| Compound | Symmetry | System | Functional | Remark | Result |
|---|---|---|---|---|---|
| orthorhombic Mg2Zn3Ga4 | Fmmm | Cu on the Ga site (Cu_Ga), 1 out of 16 | BEEF-vdW | - | density of states within about 0.4 eV of the Fermi level 0.329 states/eV per atom |
| BaSr | - | (001) film, about 10 Å thick, with La for the outermost Sr | DFT (r2SCAN) | - | work function 2.29 eV |
| HfSnSSe3 | P1 | Bi substituting for Se (site 2 of 3), 1 in 18 | rVV10 | doubtful: a label or description may not fit the structure that was computed | mean distance from the doped site to its 3 nearest neighbours 2.828 Å |
| CaAuInGa | Cmc21 | (110) surface, 4.2 Å film | PET-OMat-S (machine-learned potential) | - | surface energy 0.74 J/m2 |
| hexagonal SrAs | P-6m2 | - | DFT (PBEsol) | - | volume 29.9 Å³/atom |
| ThAu2In | - | slab cut parallel to the (110) plane, thickness: approx. 12 Å | HSEsol | - | calculated band gap 0.00 eV |
| orthorhombic FeSb2 | Pnnm | (001) facet, 6.2 Å thick | DFT (LDA) | doubtful: the average over energy may be far from the value at the Fermi level itself, and can even change the other way | density of states within about 0.2 eV of the Fermi level 0.972 states/eV per atom |
| cubic BaCaZnIn | F-43m | (110) facet, 5.5 Å thick | PET-OMat-S (machine-learned potential) | - | surface energy 0.34 J/m2 |
| cubic NbMo3 | Fm-3m | (110) facet, 8.9 Å thick | HSE12s | doubtful: it includes the strain energy of another functional's geometry | surface energy 3.15 J/m2 |
| trigonal Na2CdSTe | P3m1 | - | hybrid DFT (HSE06) | - | calculated widest gap near the Fermi level 2.224 eV; calculated gap between filled and empty levels 2.224 eV |
| tetragonal HfCoAl2 | P4/mmm | Zr on the Hf site (Zr_Hf), 1 out of 8 | HSE12s | doubtful | spin polarisation near the Fermi level -9.93 %; net spin moment of the cell 14.65 μB |
| orthorhombic Mn2V2Cr3Ru | Pmmm | - | DFT (PBEsol) | doubtful: the cell and its end members may not have kept one structure | energy of mixing from V4Cr3Ru and Mn4Cr3Ru in the Pmmm structure -11.94 meV/atom |
| cubic Ca2PtPd | Fm-3m | (110) facet, 7.3 Å thick | hybrid DFT (HSE06) | - | calculated band gap 0.00 eV |
| inverse Heusler Fe2CoGe | - | Zr on the Co site (Zr_Co), 1 out of 8 | r2SCAN+rVV10 | - | substitution energy 0.84 eV |
| tetragonal BaSr4Ca | P4/mmm | (110) facet, 6.7 Å thick | r2SCAN+SOC | doubtful: the cells may differ in a second way, such as a distortion that only some of them made, so their differences needn't come from the stated change | work function 2.51 eV |
| Hf2Nb2CN3 | P2/m | (110) surface, 8.0 Å film | HISS | - | work function 3.77 eV |
| Si2Ge3C3 | Cm | - | rev-vdW-DF2 | - | energy of formation 0.40 eV/atom |
| tetragonal Cu2PS4 | I-42m | (100) facet, 13.3 Å thick | r2SCAN+D3(BJ) | - | surface energy 0.53 J/m2 |
| monoclinic Ti3Co3NiPtAl2 | Cm | - | GAM | doubtful: it includes the strain energy of another functional's geometry | energy of mixing from Ti3Co3Pt2Al2 and Ti3Co3Ni2Al2 in the C2/m structure -0.148 meV/atom |
| tetragonal ordered PbSe0.5Te0.5 | P4/nmm | (001) facet, 12.6 Å thick | hybrid DFT (HSE06) | - | ionization energy 4.69 eV |
| Hf3ZrC4 | Pm-3m | neutral Zr-on-Hf antisite, 64-atom cell, from the pure elements | DFT (PBEsol) | - | defect formation energy 0.15 eV |
| monoclinic Ti4TaNb3C8 | C2/m | neutral Ti vacancy (V_Ti) (site 1 of 2), 48 atoms per supercell | DFT (PBEsol) | - | density of states within about 0.4 eV of the Fermi level 0.280 states/eV per atom |
| triclinic ordered Cd0.5Hg0.5Se | P1 | Al on the Hg site (Al_Hg) (site 1 of 2), 1 out of 8 | DFT (r2SCAN) | - | calculated widest gap near the Fermi level 0.293 eV; calculated gap between filled and empty levels 0.000 eV |
| triclinic Cs2ZnP2Se6 | P-1 | I on the Se site (I_Se) (site 1 of 6), 1 out of 24 | DFT (PBEsol) | - | substitution energy 0.09 eV |